First-principles data

PbGe3 in P-4m2, fixed SnGe3 cell by SevenNet-l3i5 (machine-learned potential) -> incompressibility 71 GPa
lanthanum hexaboride in Pm-3m by DFT (LDA) -> incompressibility 190 GPa [experimental value: bulk modulus = 173 GPa (CaB6 type)]
pyrite-type platinum diantimonide by DFT-PBEsol -> incompressibility 122 GPa
YInN2 in P4/mmm by DFT (LDA) -> incompressibility 173 GPa